Calculated properties

## Y₄GeS₃ [R3̄m, no. 166]
r2SCAN, from the Fermi surface results
⟨ωp⟩: 3.55 eV

## Li2SrMg2 [R-3m]
r2SCAN, from the Fermi surface results
⟨ωp⟩: 4.45 eV

## Bi2In3S7 [Cmc21]
r2SCAN+rVV10, from the Fermi surface results
⟨ωp⟩: 1.57 eV

## Ti2NbO6 [P-31m]
r2SCAN, from the Fermi surface results
⟨ωp⟩: 1.77 eV